DFT results

amorphous SiO$_{2}$ surface with an OH density of 4.1 nm⁻², reaction O-H* + Hf(OtBu)4 → O-Hf(OtBu)3* + tBuOH (Hf(OtBu)4 = tetrakis(tert-butoxo)hafnium) at a full inhibitor layer of trimethoxy(propyl)silane (bound by Si(nPr)(OMe)3 + H* → SiC5H13O2* + CH4O; 2.8 per nm²), less one molecule per cell,, 1.45 nm² surface unit cell, gas-phase pressure of 10 Pa; transition-state theory on r²SCAN+rVV10 (remark: not checked against measurements; crowded by its periodic images; one patch of a glass that a learned potential made; the slab has a lower form; with estimated vibrations); log10(r$_{net}$ / s⁻¹) per site at 150 °C, competing reactions neglected -15.3; log10(r$_{net}$ / s⁻¹) per site at 250 °C, competing reactions neglected -14.1; log10(r$_{net}$ / s⁻¹) per site at 350 °C, competing reactions neglected -13.3